- Ba5Al5Si (P-6m2), neutral Ba vacancy (16-fold site), 44-atom cell: r2SCAN meta-GGA mean outward NN displacement Δr around the defect -0.031 angstrom, largest atomic shift in the host crystal 0.289 angstrom
- Rb4NiO4 (C2/m), neutral Rb vacancy (6-fold site), 36-atom cell: DFT (PBEsol) mean outward NN displacement Δr around the defect 0.208 angstrom, largest atomic shift in the host crystal 0.762 angstrom
- ScHf2Ir9 (P4/mmm), neutral Hf vacancy, 24-atom cell: r2SCAN meta-GGA mean outward NN displacement Δr around the defect -0.096 angstrom, largest atomic shift in the host crystal 0.159 angstrom
- Ge8NbTi3 (C222), neutral missing germanium atom (v_Ge) (next to 5 Ge, 1 Nb and 4 Ti), 24-atom cell: r2SCAN meta-GGA mean outward NN displacement Δr around the defect -0.047 angstrom, largest atomic shift in the host crystal 0.222 angstrom
- CoRhRu (I4mm), neutral missing ruthenium atom (v_Ru), 27-atom cell: r2SCAN meta-GGA mean outward NN displacement Δr around the defect 0.006 angstrom, largest atomic shift in the host crystal 0.066 angstrom
- HfSi2Ta2W (Fmm2), neutral silicon-on-tantalum antisite (Si_Ta), 36-atom cell: r2SCAN meta-GGA mean outward NN displacement Δr around the defect -0.005 angstrom, largest atomic shift in the host crystal 0.091 angstrom
- ordered PtSSe0.5Te0.5 (P2/m), neutral sulfur-on-tellurium antisite (S_Te), 24-atom cell: r2SCAN+rVV10 mean outward NN displacement Δr around the defect -0.077 angstrom, largest atomic shift in the host crystal 0.198 angstrom
- Ca3Ga4Ru4 (I-43m), neutral missing calcium atom (v_Ca), 33-atom cell: r2SCAN meta-GGA mean outward NN displacement Δr around the defect -0.058 angstrom, largest atomic shift in the host crystal 0.344 angstrom
- As2Ba2Ca2O (I4/mmm), neutral missing arsenic atom (v_As), 35-atom cell: r2SCAN meta-GGA mean outward NN displacement Δr around the defect 0.068 angstrom, largest atomic shift in the host crystal 0.084 angstrom
- ordered Ga0.25Al0.75P0.25As0.75 (P3m1), neutral missing gallium atom (v_Ga), 32-atom cell: r2SCAN meta-GGA mean outward NN displacement Δr around the defect -0.058 angstrom, largest atomic shift in the host crystal 0.062 angstrom
- NNp (Fm-3m), neutral missing nitrogen atom (v_N), 32-atom cell: DFT (PBEsol) mean outward NN displacement Δr around the defect -0.043 angstrom, largest atomic shift in the host crystal 0.043 angstrom
- ordered Sn0.5Ge0.5 (P-1), neutral missing tin atom (v_Sn) (site 2 of 3), 24-atom cell: r2SCAN meta-GGA mean outward NN displacement Δr around the defect -0.067 angstrom, largest atomic shift in the host crystal 0.663 angstrom
- ordered Sn0.4375Ge0.375Si0.1875 (P3m1), neutral missing tin atom (v_Sn) (site 6 of 7), 48-atom cell: r2SCAN meta-GGA mean outward NN displacement Δr around the defect -0.552 angstrom, largest atomic shift in the host crystal 0.578 angstrom
- Al9CuNiPt4 (Cm), neutral missing aluminum atom (v_Al) (site 8 of 9), 45-atom cell: r2SCAN meta-GGA mean outward NN displacement Δr around the defect -0.011 angstrom, largest atomic shift in the host crystal 0.055 angstrom
- BiCaCoLa2 (P4/mmm), neutral calcium-on-lanthanum antisite (Ca_La), 30-atom cell: r2SCAN meta-GGA mean outward NN displacement Δr around the defect 0.244 angstrom, largest atomic shift in the host crystal 0.244 angstrom
- Cr2N5TiW2 (P3m1), neutral missing tungsten atom (v_W) (site 1 of 2), 40-atom cell: r2SCAN meta-GGA mean outward NN displacement Δr around the defect 0.067 angstrom, largest atomic shift in the host crystal 0.417 angstrom